Simulation summary

We ran WC on monoclinic AlNbO4 (C2/m) (+1.5% uniaxial strain along [010]) and found that its computed minimum direct energy gap is 3.776 eV. When B4P3As (I-42m) (-2% uniaxial strain along [001]) is calculated with DD-RSH-CAM, the computed minimum direct energy gap is 1.687 eV. When W₂MoS₅Te (P3m1) is calculated with r2SCAN+D3(BJ), the computed minimum direct energy gap is 1.000 eV. When Pb₂Mg₃SnS₆ (P3m1) is calculated with optB88-vdW, the computed minimum direct energy gap is 1.094 eV.